{"compound": "InGaZnO4", "space_group": "R3m", "method": "PBEsol", "remark": "doubtful", "low-frequency dielectric constant": 11.3}
{"compound": "cubic perovskite CdCsF3", "system": "+1% isotropic strain within the (111) plane", "method": "PBE", "low-frequency dielectric constant": 10.3}